optB88-vdW//rev-vdW-DF2 predicts that the step H₂O* + Cl* → HCl* + OH* on the Si-terminated (111) facet of the C54 phase of TiSi₂ (remark: not checked against measurements) has a ΔrE for separately adsorbed species of 0.25 eV.
rev-vdW-DF2 predicts that cyclo-CH₂CH₂CH₂CHCH adsorbed on Mo(111) (remark: this method missed its lab check on binding energies) has an adsorption Gibbs free energy ΔG_ads(T, p) at T = 200 °C and p = 10 Pa, harmonic approximation of -0.39 eV, an adsorption Gibbs free energy ΔG_ads(T, p) at T = 300 °C and p = 10 Pa, harmonic approximation of -0.11 eV and an adsorption Gibbs free energy ΔG_ads(T, p) at T = 400 °C and p = 10 Pa, harmonic approximation of 0.17 eV.
PBE0-D3(BJ)//ωB97X-D3(BJ) predicts that the gas-phase dissociation MoO3 → MoO2 + O (remark: not checked against measurements) has a BDE at 0 K of 5.71 eV.
PBEsol ΔSCF on r²SCAN+rVV10 geometries predicts that a C atom (bonded to 3 H and C) of intact adsorbed acetic acid on amorphous Al2O3 with 7.2 F per nm² (coverage 0.90 per nm²) (remark: its lab check passed, but had no case like this; one small patch, and a learned potential made the glass; the surface is metastable, as it has a lower form) has an EB(C 1s) (adsorbate-free surface E_vac = 0, calibrated to one experimental line) of 292.59 eV.
scalar-relativistic r²SCAN predicts that an isolated neutral Sc–Sc atom pair (lowest-lying electronic state obtained) has an ε_HOMO(R = 0.5 Å) of -7.04 eV, an ε_HOMO(R = 0.6 Å) of -7.96 eV, an ε_HOMO(R = 0.7 Å) of -6.46 eV, an ε_HOMO(R = 0.8 Å) of -4.89 eV, an ε_HOMO(R = 0.9 Å) of -4.96 eV and an ε_HOMO(R = 1 Å) of -4.19 eV.
CCSD(T)//ωB97X-D3(BJ) predicts that the gas-phase dissociative electron attachment e⁻ + SnMe(NH2) → SnMe + NH2⁻ (remark: not checked against measurements) has a thermochemical threshold Eth(0 K) of 2.54 eV.
RPBE//rev-vdW-DF2 gives the surface reaction cyclo[CH(O)CHCH₂CHCHCH](ads) → cyclo[CH(O)CHCHCHCHCH](ads) + H(ads) on Ir(111) (remark: not checked against measurements) a ΔrE for separately adsorbed species of -0.21 eV.
r²SCAN+rVV10 gives the reaction Al* + F* + Al(CH3)3(g) → Al(CH3)* + AlF(CH3)2(g) at the added Al atom (originally bonded to 5 F) on α-AlF₃(011̄2) decorated with a single added AlF₃ unit (1.92 nm^2 surface supercell) (remark: not checked against measurements) a reaction energy of the ligand's uptake of -0.30 eV.
LAK on r²SCAN geometries gives an In atom (bonded to 6 O; 2.85 Å from the defect) at interstitial H (charge -1; as a hydroxyl; nearest metals In at 2.3 Å, In at 2.6 Å, In at 2.7 Å, In at 2.8 Å and In at 3.0 Å) in am-In₂O₃ (remark: such values missed their lab check, which had only other elements; a learned potential made the glass; it may ionize in a larger cell; metals trap two of the electrons, and in HSE06 such forms are almost never as stable as charge +1; includes a lasting rearrangement of the glass) a nuclear quadrupole interaction constant C_Q(¹¹⁵In) of 320 MHz.
RPBE + transition-state theory with r²SCAN vibrations gives the Al self-interstitial in CuAl in C2/m, monoclinic (β = 125°) (remark: the same calculation in r2SCAN missed its lab check on diffusion in compounds; its lowest form is Al on Cu's site plus Cu interstitial) a log10 of the defect diffusion coefficient along the c axis in cm²/s at 300 °C of -9.7.
scalar-relativistic r²SCAN gives a free pair of neutral manganese and bromine atoms (lowest state found, positive when the dipole vector (− to +) points toward Br) a μ(R = 2 Å) of -0.50 D.
r²SCAN with semicore states predicts that the 24 Zn atoms in low-density amorphous structure of InGaZnO₄ at 4.75 grams per cubic centimetre (defect-free quenched configuration #7) (remark: such values missed their lab check; a learned potential made the glass) has a mean absolute C_Q(⁶⁷Zn) (all sites) of 28.0 MHz, a mean absolute ⁶⁷Zn C_Q of the 3 ZnO3 sites of 53.7 MHz and a mean absolute ⁶⁷Zn C_Q of the 21 ZnO4 sites of 24.4 MHz.